DFT results

[HSE06 + SOC] ZrCuSiP (P4/nmm), electrons: Seebeck coefficient at 300 K (doping 1e+18 per cm³) = -4 μV/K, Seebeck coefficient at 300 K (doping 1e+19 per cm³) = -4 μV/K, Seebeck coefficient at 300 K (doping 1e+20 per cm³) = -4 μV/K, Seebeck coefficient at 300 K (doping 1e+21 per cm³) = -4 μV/K
[HSE06 + SOC] Ba2PdHfO6 (Fm-3m), holes: Seebeck coefficient at 300 K (doping 1e+18 per cm³) = 748 μV/K, Seebeck coefficient at 300 K (doping 1e+19 per cm³) = 550 μV/K, Seebeck coefficient at 300 K (doping 1e+20 per cm³) = 353 μV/K, Seebeck coefficient at 300 K (doping 1e+21 per cm³) = 174 μV/K
[HSE06 + SOC] InSbTe₂ (R3m), holes: Seebeck coefficient at 300 K (doping 1e+19 per cm³) = 9 μV/K
[HSE06 + SOC] Tl₆TeO₁₂ (R-3), holes (remark: The holes are so heavy that they may hop rather than move in bands, which the calculation assumes): Seebeck coefficient at 300 K (doping 1e+18 per cm³) = 741 μV/K, Seebeck coefficient at 300 K (doping 1e+19 per cm³) = 543 μV/K, Seebeck coefficient at 300 K (doping 1e+20 per cm³) = 345 μV/K, Seebeck coefficient at 300 K (doping 1e+21 per cm³) = 152 μV/K